First-principles data

According to r²SCAN, without spin-orbit coupling, averaged at 300 K, over all directions, AlAsO4 (I-4) has an avg. mh* of 15.80 m_e.